Computed values

compound	case	functional	remark	total spin population on the As atoms [electrons]	total spin population on the Ga atoms [electrons]	total spin population on the O atoms [electrons]
gallium(III) arsenide	oxygen-on-arsenic substitution neighboring an arsenic antisite on the gallium site, spin-1/2 defect with charge 0 in a roughly C_3v configuration	r2SCAN on HSE06 geometries	this charge is never the stable one; the cell is far too small for this state	0.47	0.50	0.04